First-principles data

At the DFT-r2SCAN level, an O atom (bonded to 1 In and 2 Ga; 3.28 Å from the defect) at an O vacancy (charge +2; the missing O was bonded to 1 Ga and 3 Zn; nearest metals Zn at 2.1 Å, Zn at 2.1 Å, Ga at 2.1 Å, Zn at 2.3 Å and Ga at 3.1 Å) in amorphous InGaZnO4 (remark: such values missed their lab check; a learned potential made the glass) shows a quadrupole coupling C_Q of ¹⁷O of 4.02 MHz and a field-gradient asymmetry η of 0.62.